[r2SCAN+U] LiNiO2 (C2/c): stabilization energy of the best altermagnetic state over the best non-altermagnetic state = -10.2 meV per magnetic atom
[r2SCAN+rVV10] B4MoY (#55): E_f = -0.69 eV per atom
[r2SCAN+rVV10] Ge2RbTe3Tl (#198): V/N = 34.0 Å3/atom
[r2SCAN] Y2RuO6 (P212121): crystallographic density Dx = 5.47 g/cm3, energy above the lowest-energy combination of other phases = 62 meV per atom, atomization energy per atom = 6.08 eV per atom
[r2SCAN] ZnGa2SiO6 (Pbcm): net spin moment = 0.00 μ_B/atom
[r2SCAN] La2NaO11Os3 (#201): maximum local magnetic moment = 0.63 Bohr magnetons, magnetization = 0.00 T, magnetic energy difference ΔE = E_other − EFM (lowest-energy other order) = -63.6 meV per magnetic atom
[r2SCAN+DMFT at 600 K with a fixed double counting, paramagnetic] Fe4CoB3 (Cmcm): DMFT bandgap Eg in the PM phase = 0.0 eV, largest single-axis instantaneous local moment from dynamical mean-field theory = 2.53 Bohr magnetons, maximum single-axis long-lived local moment of the paramagnetic phase from DMFT = 2.10 Bohr magnetons
[r2SCAN] O5RhSr3 (#11): V/N = 14.9 Å3/atom
[r2SCAN] B2Be5CSi (#119): computed band gap = 0.22 eV
[r2SCAN] AuGeMn (#216): shear modulus = 19 GPa, Young modulus = 54 GPa
[HSE06 fit to orders] Fe2TiO4 (C2/m), transition: Curie: mean-field estimate of the Curie point from Jij fitted to HSE06 spin-configuration energies = 83 K, Curie-Weiss temperature from HSE06 energy mapping = 71 K, width of the magnon spectrum from mapping HSE06 energies of magnetic orders onto a spin model = 23 meV, magnon stiffness by total-energy mapping with HSE06 = 13 meV Å²
[PBEsol] CrLu3Nd3SbTe (#174): V/N = 26.8 Å3/atom
[BEEF-vdW against the same mixture relaxed again] Nb8Si (#12), compare: mixture: BEEF-vdW energy relative to the mixture of competing phases = 10 meV per atom
[r2SCAN] O10P4 (#146): crystallographic density Dx = 2.11 g/cm3, energy above the lowest-energy combination of other phases = 60 meV per atom, atomization energy per atom = 5.03 eV per atom; vs expt.: P2O5 (M (rhombohedral), R3c): density 2.331 g/cm³ (195 K, gas volumetry); O10P4 (amorphous): cohesive energy 1626.8 kcal/mol, or 5.0389 eV per atom (atomization enthalpy at 298 K, thermochemical enthalpies)
[r2SCAN+rVV10] La2Ni2Te5 (#194): crystallographic density Dx = 6.82 g/cm3, energy above the lowest-energy combination of other phases = 341 meV per atom, atomization energy per atom = 4.22 eV per atom, density of states at the Fermi level = 0.37 per eV per atom
[r2SCAN] BeB2O4 (Cc): crystallographic density Dx = 3.17 g/cm3, energy above the lowest-energy combination of other phases = 28 meV per atom, atomization energy per atom = 6.61 eV per atom